{"compound": "monoclinic MoWS2Se2", "space_group": "Pm, no. 6", "system": "two-dimensional structure, 1L", "method": "PBE+D3(BJ)", "formation enthalpy [eV atom⁻¹]": -0.7}
{"compound": "InAlB2Sb4", "space_group": "Cm", "system": "(010) surface, 4.0 Å film", "method": "r²SCAN", "E_vac − E_CBM [eV]": 4.1}
{"compound": "MnP", "system": "(100)-oriented film, thickness ≈ 8 Å", "method": "LDA (VWN)", "average DOS within approximately ±0.2 eV of the Fermi level [states/eV per atom]": 0.872, "DOS spin polarization near E_F [%]": -10.31, "largest on-site spin moment [μB]": 2.266}
{"compound": "tetragonal TaZr2C2N", "space_group": "I4/mmm, no. 139", "system": "(001)-oriented surface, 20.5-Å-thick slab", "method": "GGA-PBEsol", "surface energy σ [J/m²]": 1.8}